Formula, System, Theory, Remark, Shortest Ru-Ru bond distance [Å], Largest bonded Ru–Ru distance [Å], Ru–N(ads) bond length [Å], Ru–Hf(ads) bond length [Å]
clean Ru(0001), "surface Ru atom (bonded to 9 Ru, and to N and Hf of the adsorbate; 0.1 Å above the adsorbate-free surface's top heavy atom; one of 2 alike) beside the adsorbed product of the step Hf(NMe2)4 → Hf(NMe2)3* + NMe2*, coverage 0.99 per nm²", r²SCAN+rVV10, the product may have lower forms, 2.63, 2.87, 2.24, 2.85